Hf diffusion along the (11-22)[1-100] symmetric tilt grain boundary in hcp Ru / DFT-r2SCAN (remark: this method missed its lab check) / energy barrier for migration along [1-100] of the pair formed by Hf on a Ru site and a Ru vacancy 2.49 eV / energy barrier for migration along [11-2-3] of the pair formed by Hf on a Ru site and a Ru vacancy 1.97 eV